Calculated properties

thermal ALD of ScSi on Sc/Si-terminated ScSi(010) (axes c < a < b) from ScI3, then SiH3Cl, doses: 10 Pa for 2 s then 100 Pa for 10 s, with 5 s purges / a mean-field microkinetic model on RPBE//rev-vdW-DF2 (worse than guessing on published processes) (remark: this model missed its lab check; the model has no silicide that is richer in Si; some by-products' volatility is assumed; no growth of ScSi; that may be false, as this functional puts deposition too far uphill) / net Sc GPC at 100 °C 0.00 atoms/nm² / net Sc GPC at 200 °C 0.00 atoms/nm² / net Sc GPC at 300 °C 0.00 atoms/nm² / net Sc GPC at 400 °C 0.030 atoms/nm²